DFT results

When the gas-phase reaction WCp2H2 + H2O → WCpH2(OH) + CpH is calculated with CCSD(T)//PBE0-D3(BJ) (remark: not checked against measurements), the reaction enthalpy at 298 K is 155.3 kJ/mol.
When O adsorbed on the Ir(111) surface with 1.9 preadsorbed EtCp ligands per nm² (1.61 nm² cell) is calculated with RPBE//rev-vdW-DF2 (remark: the same calculation in rev-vdW-DF2 missed its lab check on clean surfaces; the clean surface's cell may differ in width), the change in adsorption energy from the clean surface (positive if weaker) is 0.12 eV.
When V_Al in rhombohedral LaAlO3 in R-3c (charge -3, atom: O with 1 Al at 1.81 Å and 4 La at 2.39 to 2.73 Å, 2.1 Å from the defect) is calculated with r²SCAN ΔSCF (remark: such values missed their lab check), the core-level O 1s binding-energy shift (relative to the perfect crystal) is -1.20 eV, the initial-state part of the O 1s shift (relative to the perfect crystal) is -1.03 eV and the final-state (screening) part of the O 1s shift (relative to the perfect crystal) is -0.17 eV.
We ran HSE06 on interstitial hydrogen near the interface between SiO2 and Si(110) (0.0 Å into the Si from interface 2, bonded to 1 O at charge +1, bonded to 1 Si at charge -1) (remark: one site in one model; shallow levels aren't counted; its depth differs with its charge) and found that its stable charge with the Fermi level at the VBM of Si is 1 e and its stable charge with the Fermi level at the CBM of Si is -1 e.
When the reaction O-H* + SiMe3(OMe) → O-SiMe3* + MeOH (SiMe3(OMe) = methoxytrimethylsilane) on amorphous SiO2 with 4.1 OH/nm² (1.45 nm² cell) is calculated with rev-vdW-DF2//r²SCAN+rVV10 (remark: r2SCAN+rVV10 missed its lab check on barriers; one patch of a glass that a learned potential made; the slab has a lower form), the activation barrier (from the adsorbed state) is 1.41 eV and the transition-state energy (relative to the separated reactants) is 0.43 eV.
When Al on Zn's site next to N on O's site in InGaZnO4 in P2/m (Ga and Zn ordered in rows, charge +1, spin 1/2, on the O site with 2 Ga and 2 Zn at a mean 2.03 Å, about Cs symmetry, nucleus: N with 1 Al at 1.91 Å and 2 Ga at 1.96 to 1.97 Å, part of the defect and with the most spin) is calculated with PBEsol on HSE06 geometries, the isotropic ¹⁴N hyperfine coupling a is 23.1 MHz, the axial ¹⁴N hyperfine coupling b (A∥ = a + 2b) is 34.2 MHz, the quadrupole coupling eQVzz/h of ¹⁴N is 3.67 MHz and the net spin on the atom (in its Voronoi cell) is 0.732 electrons.
We ran detailed balance with unit sticking on optB88-vdW//rev-vdW-DF2 on atomic Cl adsorbed on Si-terminated hexagonal MoSi2(10-11) (remark: the same calculation in rev-vdW-DF2 missed its lab check on binding energies) and found that its log10 of the desorption rate constant in s⁻¹ (200 °C) is -23.1, its log10 of the desorption rate constant in s⁻¹ (300 °C) is -16.5 and its log10 of the desorption rate constant in s⁻¹ (400 °C) is -11.9.
When a single extra Cu atom in B- and P-containing silicate glass (BPSG) with 3 B and 2 P per 14 Si (charge +1, Fermi level at mid-gap, mean over cells' lowest sites) is calculated with HSE06 on r²SCAN geometries (remark: not checked against measurements; the glass is a bond-switching model), the solution energy (against a free Cu atom) is -2.54 eV.
We ran HSE06 on Cu on Si's site in Si2N2O in Cmc21 (charge 0, spin 3/2, about C1 symmetry, nucleus: Si with 1 O at 1.61 Å and 3 N at 1.70 to 1.75 Å, 3.11 Å from the atom with the most spin) (remark: the isotropic part lacks core polarization) and found that its principal ²⁹Si hyperfine value (smallest in size) is 9.32 MHz, its principal ²⁹Si hyperfine value (middle in size) is 10.2 MHz and its principal ²⁹Si hyperfine value (largest in size) is 10.7 MHz.
We ran ωB97M-V/SMD//B3LYP-D4 on Si–N bond rupture upon HCl attack on the silicon nitride model compound Si(NHSiH3)2(OH)-NHSiH3 in aqueous media (3 further explicit waters, etchant at 1 mol/L, its parts already together, associative path) (remark: this method missed its lab check) and found that its Gibbs energy of the reactant complex relative to the separated reactants (25 °C) is 3.6 kJ/mol, its Gibbs energy of the first transition state relative to the separated reactants (Si-Cl forms, 25 °C) is 37.7 kJ/mol, its Gibbs energy of the intermediate relative to the separated reactants (adduct, 25 °C) is 32.9 kJ/mol, its Gibbs energy of the second transition state relative to the separated reactants (Si-N breaks, 25 °C) is 42.3 kJ/mol and its Gibbs energy of the product complex relative to the separated reactants (25 °C) is 15.6 kJ/mol.
When the etch step (*Si)2(*SiH)SiF + HCl(g) → (*Si)2SiClF + *SiH2 (HCl breaking the Si-Si dimer bond) on (2×1) Si(100) with H on every dimer atom, one each (1.18 nm² cell) is calculated with transition-state theory on rev-vdW-DF2//r²SCAN+rVV10 (remark: r2SCAN+rVV10 missed its lab check on barriers), the log10 of the rate of crossing the barrier in s⁻¹ (from the gas at 1 Torr, per free site, 25 °C) is -14.1, the log10 of the rate of crossing the barrier in s⁻¹ (from the gas at 1 Torr, per free site, 250 °C) is -6.7, the log10 of the rate of crossing the barrier in s⁻¹ (from the gas at 1 Torr, per free site, 600 °C) is -2.7, the log10 of the rate constant of crossing the barrier in s⁻¹ (from the adsorbed state, 25 °C) is -7.9 and the log10 of the rate constant of crossing the barrier in s⁻¹ (from the adsorbed state, 250 °C) is 0.7.
We ran optB88-vdW//rev-vdW-DF2 on the reaction Ru(EtCp)2(g) + 5/2 (CH3)3CNH2(g) → Ru(s) + 43/4 C2H4(g) + 5/2 HCN(g) (remark: this method missed its lab check, putting depositions too far uphill) and found that its electronic reaction energy is 12.02 eV, its reaction free energy with each gas at 1 bar (200 °C) is 3.20 eV, its reaction free energy with each gas at 1 bar (300 °C) is 1.58 eV and its reaction free energy with each gas at 1 bar (400 °C) is -0.03 eV.